[RPBE at r²SCAN's lattice] aluminum arsenide (AlAs), (H_i–Vac_Al) defect complex, charge state 0, C_3v symmetry (remark: the ground state's spin is unsure): H–As bond length at the defect (64-site supercell, single k-point) = 1.528 Å